Relaxed structures from a DFT study of OH adsorbed on hydroxylated α-Al2O3(0001), with 5.1 terminal OH and 5.1 bridging OH per nm²

They can include metastable forms and reference structures, such as a clean host or a free molecule. Learned potentials proposed many of the starting structures, and made any amorphous part.

A slab (Al56H28O98), relaxed in r2SCAN+rVV10 with the first 56 atoms held:
182
Lattice="12.5758 0 0 -6.2879 10.891 0 0 0 29" pbc="T T F"
H 12.078 0.426 5.001
H 7.579 1.984 5.002
H 3.086 3.545 5.004
H -1.402 5.098 5.001
H 6.686 6.653 5.001
H 2.189 8.203 5
H -2.3 9.76 5
O 7.993 1.371 5.608
O 3.509 2.935 5.607
O -0.982 4.489 5.608
O 7.103 6.043 5.608
O 2.608 7.595 5.608
O -1.886 9.149 5.608
O 6.199 10.703 5.608
H 1.772 1.181 7.071
H 9.855 2.739 7.071
H 5.361 4.297 7.069
H 0.868 5.855 7.068
H -3.622 7.409 7.069
H 4.464 8.963 7.069
H -0.028 10.52 7.068
Al 7.934 1.521 7.303
Al 3.443 3.078 7.303
Al -1.048 4.633 7.303
Al 7.036 6.189 7.303
Al 2.545 7.744 7.303
Al -1.947 9.3 7.302
Al 6.138 10.855 7.303
O 1.209 1.086 7.858
O 9.293 2.642 7.858
O 4.803 4.198 7.859
O 0.311 5.755 7.858
O -4.18 7.31 7.858
O 3.904 8.866 7.857
O -0.588 10.422 7.856
O 10.981 0.625 8.012
O 3.784 1.529 8.037
O 6.489 2.181 8.012
O -0.707 3.085 8.038
O 1.997 3.737 8.011
O 7.378 4.64 8.038
O -2.493 5.293 8.012
O 2.887 6.196 8.038
O 5.591 6.848 8.012
O -1.605 7.752 8.038
O 1.1 8.405 8.012
O 6.479 9.307 8.038
O -3.392 9.96 8.012
O 1.988 10.864 8.038
Al 5.336 1.127 8.858
Al 0.845 2.683 8.858
Al 8.929 4.239 8.858
Al 4.438 5.795 8.858
Al -0.054 7.351 8.858
Al -4.545 8.906 8.858
Al 3.539 10.462 8.858
Al 2.735 0.52 9.209
Al 10.819 2.076 9.2
Al 6.318 3.634 9.198
Al 1.835 5.188 9.205
Al -2.657 6.747 9.203
Al 5.428 8.3 9.204
Al 0.931 9.853 9.2
O 4.301 0.08 10.106
O 6.739 0.542 10.111
O 9.605 0.964 10.129
O -0.186 1.637 10.102
O 2.255 2.106 10.131
O 5.112 2.524 10.135
O 7.896 3.197 10.089
O 10.344 3.667 10.125
O 0.625 4.077 10.141
O 3.406 4.748 10.102
O 5.849 5.218 10.131
O 8.709 5.632 10.143
O -1.088 6.304 10.103
O 1.354 6.772 10.132
O 4.217 7.188 10.143
O 7.001 7.857 10.103
O -3.135 8.324 10.134
O -0.277 8.74 10.143
O 2.509 9.412 10.095
O 4.951 9.883 10.126
O -4.766 10.298 10.138
Al 8.053 1.558 10.907
Al 12.569 0.004 10.954
Al 3.581 3.115 10.967
Al -0.906 4.676 10.952
Al 7.17 6.229 10.957
Al 2.676 7.784 10.956
Al -1.813 9.339 10.979
Al 9 4.148 11.443
Al 3.612 10.36 11.449
Al 5.389 1.027 11.475
Al 0.926 2.576 11.47
Al 4.504 5.701 11.463
Al 0.012 7.266 11.468
Al -4.469 8.815 11.469
O 8.357 0.062 12.252
O 11.224 0.483 12.273
O 1.1 0.953 12.334
O 3.864 1.649 12.288
O 6.721 2.036 12.252
O 9.202 2.511 12.274
O -0.621 3.189 12.286
O 2.229 3.607 12.297
O 4.682 4.077 12.327
O 7.472 4.75 12.281
O -2.266 5.152 12.304
O 0.181 5.627 12.323
O 2.964 6.302 12.28
O 5.832 6.717 12.293
O 8.28 7.175 12.342
O -1.518 7.858 12.297
O 1.337 8.275 12.299
O 3.78 8.739 12.321
O 6.56 9.402 12.278
O -3.16 9.816 12.291
O -0.702 10.288 12.313
Al 10.766 2.064 13.192
Al 6.262 3.642 13.214
Al 1.753 5.186 13.219
Al -2.72 6.75 13.228
Al 5.349 8.302 13.221
Al 0.841 9.872 13.234
Al 2.7 0.502 13.302
Al 8.182 1.462 13.453
Al -6.229 10.8 13.543
Al 3.638 3.013 13.571
Al -0.864 4.583 13.555
Al 7.24 6.157 13.562
Al 2.739 7.698 13.553
Al -1.747 9.292 13.604
O 9.701 1.08 14.347
O 7.054 0.438 14.431
O 2.467 2 14.443
O 5.156 2.701 14.44
O 7.651 2.951 14.449
O -2.026 3.53 14.432
O 0.68 4.191 14.402
O 6.097 5.111 14.418
O 8.772 5.684 14.449
O 1.588 6.645 14.415
O 4.294 7.295 14.388
O -2.894 8.175 14.43
O -0.183 8.851 14.409
O 5.177 9.761 14.408
O -4.724 10.404 14.412
O -0.335 1.516 14.53
O 3.257 4.641 14.543
O -1.23 6.178 14.538
O -2.151 10.853 14.465
O 6.886 7.748 14.569
O 2.389 9.29 14.573
Al 8.966 4.022 14.931
Al 1.009 2.633 15.116
Al 4.63 5.739 15.102
Al 0.133 7.289 15.113
Al -4.322 8.878 15.134
Al 3.731 10.43 15.095
Al 6.362 1.8 15.244
H 11.692 1.401 15.322
H 2.698 4.557 15.332
H -1.816 6.077 15.303
H 1.787 9.213 15.329
H 6.328 7.643 15.357
H -2.498 10.863 15.361
O 8.818 3.611 16.747
O 0.808 2.713 16.817
O 4.531 5.833 16.807
O 0.013 7.327 16.82
O -4.416 8.95 16.842
O 3.664 10.683 16.793
O 6.777 2.054 16.93
H 8.014 2.969 16.918
H 9.601 3.214 17.149
H 1.165 2.045 17.401
H 4.944 5.196 17.387
H 0.515 6.726 17.37
H -3.905 8.373 17.407
H 4.074 10.074 17.408
H 6.929 1.301 17.507
